HSE06 predicts that Na3ErCl6(010) surface (space group P21/c, monoclinic) (3.6 Å film) has a valence band maximum below the vacuum level of 7.46 eV.
PBEsol gives AgNO3(001) surface (space group P21212, orthorhombic) (10.2 Å film) a valence band maximum below the vacuum level of 6.40 eV.
r2SCAN+rVV10 predicts that NiTaO4(110) surface (space group I41md, tetragonal) (4.6 Å film) has a valence band maximum below the vacuum level of 7.73 eV.
N12 predicts that In6N3PAs2(10-10) surface (space group P31m, trigonal) (11.5 Å film) has a valence band maximum below the vacuum level of 4.38 eV.
TM predicts that BaNCOI(001) surface (space group Pnma, orthorhombic) (11.8 Å film) has a valence band maximum below the vacuum level of 5.79 eV.
PBEsol predicts that the (11-20) surface of HgSnS (space group P3m1) (9.9 Å film) has a valence band maximum below the vacuum level of 4.43 eV.
PBEsol gives YScO4(010) surface (space group Cm, monoclinic) (8.9 Å film) a valence band maximum below the vacuum level of 4.20 eV.
HSE06 predicts that the (010) surface of MgHgZnS3 (space group Imm2) (4.0 Å film) has a valence band maximum below the vacuum level of 6.49 eV.
r2SCAN+rVV10 predicts that V2Ti2O7(010) surface (space group P-1, triclinic) (5.0 Å film) has a valence band maximum below the vacuum level of 4.97 eV.
TASK predicts that Pb2Cd2SnSe5(11-20) surface (space group R-3m, rhombohedral) (6.3 Å film) has a valence band maximum below the vacuum level of 4.10 eV.
LDA gives a two-dimensional crystal of Ta2W2MoS10 a valence band maximum below the vacuum level of 6.00 eV.
PBEsol predicts that the (100) surface of Rb2NaLaF6 (space group I4/m) (9.5 Å film) has a valence band maximum below the vacuum level of 6.38 eV.
WC predicts that LiLuS2(101) surface (space group I41/amd, tetragonal) (9.5 Å film) has a valence band maximum below the vacuum level of 5.81 eV.
r2SCAN predicts that a (010) thin film of MgCdZnTe3 (about 9 Å thick (on the ordered crystal's own axes), with Se for the outermost Te) has a valence band maximum below the vacuum level of 5.86 eV.
r2SCAN gives GaBAs2(11-20) surface (space group P3m1, trigonal) (11.0 Å film) a valence band maximum below the vacuum level of 4.75 eV.
mBEEF predicts that Cd5SSe2Te2(010) surface (space group Cm, monoclinic) (8.8 Å film) has a valence band maximum below the vacuum level of 5.95 eV.